First-principles data

formula  symmetry  case  method  mass per unit volume [g/cc]  average nearest-neighbor distance ⟨dNN⟩ [Å]  lattice parameter along the a axis [Å]  unit cell dimension c [Å]
ZrTeFI  R3m  R3m order with 55% unlike pairs  HSE06+D3  5.978  2.622  7.866  22.69